Computed values

crystal; space group; system; functional; remark; result
α-Al2O3; R-3c; C on O's site next to C on O's site, in its lowest form at each charge; DD-r2SCAN; not checked against measurements; "lowest eigenvalue of the elastic dipole tensor in charge state +2, with the Fermi level at the VBM (positive for lattice expansion) 8.0 eV; median eigenvalue of Pij for q = +2 and EF = Ev (positive = lattice expansion) 16.4 eV; P1 in the +2 charge state for EF = Ev (elastic dipole principal values ordered P1 ≥ P2 ≥ P3, positive for dilatation of the crystal) 33.0 eV"
GaN; -; iron at the gallium position neighboring lithium at the gallium position (Fe_Ga–Li_Ga), most favourable atomic arrangement for each defect charge; DD-r2SCAN; not checked against measurements; "lowest eigenvalue of the elastic dipole tensor in charge state -2, with the Fermi level at the VBM (positive for lattice expansion) 2.3 eV; median eigenvalue of Pij for q = -2 and EF = Ev (positive = lattice expansion) 2.8 eV; P1 in the -2 charge state for EF = Ev (elastic dipole principal values ordered P1 ≥ P2 ≥ P3, positive for dilatation of the crystal) 5.9 eV"
4H-CSi; No. 186; carbon antisite on the silicon site neighboring vanadium at the silicon position, most favourable atomic arrangement for each defect charge; DD-r2SCAN; not checked against measurements; "lowest eigenvalue of the elastic dipole tensor in charge state +1, with the Fermi level at the VBM (positive for lattice expansion) -14.0 eV; median eigenvalue of Pij for q = +1 and EF = Ev (positive = lattice expansion) -10.6 eV; P1 in the +1 charge state for EF = Ev (elastic dipole principal values ordered P1 ≥ P2 ≥ P3, positive for dilatation of the crystal) -10.0 eV"
m-HfO2; -; nitrogen at the oxygen position neighboring tantalum at the hafnium position (N_O–Ta_Hf), most favourable atomic arrangement for each defect charge; HSE06; not checked against measurements; "lowest eigenvalue of the elastic dipole tensor in charge state 0 (positive for lattice expansion) -5.6 eV; P2 (q = 0), elastic dipole tensor eigenvalue with P1 ≤ P2 ≤ P3 (positive for expansion) -3.2 eV; P1 in the 0 charge state (elastic dipole principal values ordered P1 ≥ P2 ≥ P3, positive for dilatation of the crystal) -2.0 eV"
α-quartz O2Si; -; arsenic at the silicon position neighboring gallium at the silicon position (As_Si–Ga_Si), most favourable atomic arrangement for each defect charge; HSEsol; "the supercell may bias an open shell's anisotropy; not checked against measurements"; "lowest eigenvalue of the elastic dipole tensor in charge state +1, with the Fermi level at the VBM (positive for lattice expansion) -3.7 eV; median eigenvalue of Pij for q = +1 and EF = Ev (positive = lattice expansion) 0.7 eV; P1 in the +1 charge state for EF = Ev (elastic dipole principal values ordered P1 ≥ P2 ≥ P3, positive for dilatation of the crystal) 3.5 eV"
rhombohedral AlLaO3; No. 167; iron at the aluminum position (Fe_Al), most favourable atomic arrangement for each defect charge; DD-r2SCAN; "rough, as the host's stress is far from linear; the supercell may bias an open shell's anisotropy; not checked against measurements"; "lowest eigenvalue of the elastic dipole tensor in charge state 0 (positive for lattice expansion) 7.7 eV; P2 (q = 0), elastic dipole tensor eigenvalue with P1 ≤ P2 ≤ P3 (positive for expansion) 9.2 eV; P1 in the 0 charge state (elastic dipole principal values ordered P1 ≥ P2 ≥ P3, positive for dilatation of the crystal) 9.2 eV"
AsGa; -; sodium at the gallium position (Na_Ga), most favourable atomic arrangement for each defect charge; r²SCAN; the spin is unsure; "lowest eigenvalue of the elastic dipole tensor in charge state 0 (positive for lattice expansion) 4.8 eV; P2 (q = 0), elastic dipole tensor eigenvalue with P1 ≤ P2 ≤ P3 (positive for expansion) 5.4 eV; P1 in the 0 charge state (elastic dipole principal values ordered P1 ≥ P2 ≥ P3, positive for dilatation of the crystal) 8.4 eV"
AlN; -; germanium at the aluminum position neighboring titanium at the aluminum position (Ge_Al–Ti_Al), most favourable atomic arrangement for each defect charge; HSE06; not checked against measurements; "lowest eigenvalue of the elastic dipole tensor in charge state +1, with the Fermi level at the VBM (positive for lattice expansion) 3.9 eV; median eigenvalue of Pij for q = +1 and EF = Ev (positive = lattice expansion) 5.8 eV; P1 in the +1 charge state for EF = Ev (elastic dipole principal values ordered P1 ≥ P2 ≥ P3, positive for dilatation of the crystal) 10.3 eV"